Task: estimate the DFT-r2SCAN result for recoil-free γ-ray resonance absorption by gold-197 in Ca₃Au₂ in R3̄.
Answer: Au Mössbauer ΔE_Q -1.30 mm/s, electric field gradient (EFG) V_zz at gold nuclei -11.4 ×10²¹ V/m² and Au quadrupolar asymmetry parameter η_Q 0.69

Task: estimate the DFT-r2SCAN result for recoil-free γ-ray resonance absorption by gold-197 in RhAu₂Zn₄ in I4/mmm.
Answer: Au Mössbauer ΔE_Q -0.82 mm/s, electric field gradient (EFG) V_zz at gold nuclei -7.76 ×10²¹ V/m² and Au quadrupolar asymmetry parameter η_Q 0.00

Q: What does DFT-r2SCAN give for recoil-free γ-ray resonance absorption by gold-197 in Pd₄AuSe in C2/c?
A: The Au Mössbauer ΔE_Q is 0.35 mm/s, the electric field gradient (EFG) V_zz at gold nuclei is 3.22 ×10²¹ V/m² and the Au quadrupolar asymmetry parameter η_Q is 0.40.

Task: estimate the DFT-r2SCAN result for the 193Ir Mössbauer spectrum of IrIn5 in Pmma.
Answer: Ir Mössbauer ΔE_Q -1.21 mm/s, electric field gradient (EFG) V_zz at iridium nuclei -7.40 ×10²¹ V/m² and Ir quadrupolar asymmetry parameter η_Q 0.61

Task: estimate the DFT-r2SCAN result for recoil-free γ-ray resonance absorption by gold-197 in Ti₂AuAl₃ in P6₃/mmc.
Answer: Au Mössbauer ΔE_Q 0.40 mm/s, electric field gradient (EFG) V_zz at gold nuclei 3.76 ×10²¹ V/m² and Au quadrupolar asymmetry parameter η_Q 0.00

Q: What does DFT-r2SCAN give for recoil-free γ-ray resonance absorption by gold-197 in TlNiAu₂O₆ in C2/c?
A: The Au Mössbauer ΔE_Q is 1.22 mm/s, the electric field gradient (EFG) V_zz at gold nuclei is 11.4 ×10²¹ V/m² and the Au quadrupolar asymmetry parameter η_Q is 0.24.

Task: estimate the r²SCAN+rVV10 result for recoil-free γ-ray resonance absorption by gold-197 in RbAuTe in P6₃/mmc.
Answer: Au Mössbauer ΔE_Q 4.26 mm/s, electric field gradient (EFG) V_zz at gold nuclei 40.1 ×10²¹ V/m² and Au quadrupolar asymmetry parameter η_Q 0.00

Task: estimate the DFT-r2SCAN result for the 197Au Mössbauer spectrum of SrAuIn4 in Cmcm.
Answer: Au Mössbauer ΔE_Q 0.30 mm/s, electric field gradient (EFG) V_zz at gold nuclei 2.68 ×10²¹ V/m² and Au quadrupolar asymmetry parameter η_Q 0.49

Q: What does DFT-r2SCAN give for recoil-free γ-ray resonance absorption by gold-197 in Mg₃Pd₂Au in P4/mmm?
A: The Au Mössbauer ΔE_Q is -0.12 mm/s, the electric field gradient (EFG) V_zz at gold nuclei is -1.14 ×10²¹ V/m² and the Au quadrupolar asymmetry parameter η_Q is 0.00.

Task: estimate the DFT-r2SCAN result for recoil-free γ-ray resonance absorption by iridium-193 in Ni₂IrPt₃ in Cmmm.
Answer: Ir Mössbauer ΔE_Q 0.34 mm/s, electric field gradient (EFG) V_zz at iridium nuclei 2.11 ×10²¹ V/m² and Ir quadrupolar asymmetry parameter η_Q 0.55

Q: What does DFT-r2SCAN give for recoil-free γ-ray resonance absorption by gold-197 in AuSi₂As₄ in I4̄2m?
A: The Au Mössbauer ΔE_Q is -0.30 mm/s, the electric field gradient (EFG) V_zz at gold nuclei is -2.87 ×10²¹ V/m² and the Au quadrupolar asymmetry parameter η_Q is 0.00.

Q: What does DFT-r2SCAN give for recoil-free γ-ray resonance absorption by iridium-193 in WTcIr₂ in Cmcm?
A: The Ir Mössbauer ΔE_Q is -1.28 mm/s, the electric field gradient (EFG) V_zz at iridium nuclei is -7.83 ×10²¹ V/m² and the Ir quadrupolar asymmetry parameter η_Q is 0.60.